First-principles data

* zinc(II) oxide, Sc_Zn, defect charge of +1: DFT (r2SCAN) (remark: such values missed their lab check, which had only other elements) initial-state Zn 2p core-level binding-energy shift relative to the perfect crystal, averaged over 3 atoms 3.2 Å from the defect center 0.54 eV, initial-state Zn 2p core-level binding-energy shift relative to the perfect crystal, averaged over 7 atoms 3.3 Å from the defect center 0.53 eV
* IGZO in P2/m, Mg_Zn–H_i center, +1 charge state, Ga and Zn arranged in ordered rows: DFT (r2SCAN) (remark: such values missed their lab check, which had only other elements) defect-induced change in the 2p binding energy of one zinc atom 2.7 Å from the center of the defect (initial-state model, relative to the perfect crystal) 0.69 eV, defect-induced change in the 2p binding energy of one gallium atom 2.7 Å from the center of the defect (initial-state model, relative to the perfect crystal) 0.62 eV, defect-induced change in the 3d binding energy of one indium atom 3.0 Å from the center of the defect (initial-state model, relative to the perfect crystal) 0.47 eV, defect-induced change in the 2p binding energy of one gallium atom 3.3 Å from the center of the defect (initial-state model, relative to the perfect crystal) 0.66 eV, defect-induced change in the 2p binding energy of one gallium atom 3.9 Å from the center of the defect (initial-state model, relative to the perfect crystal) 0.40 eV, defect-induced change in the 2p binding energy of one zinc atom 3.9 Å from the center of the defect (initial-state model, relative to the perfect crystal) 0.40 eV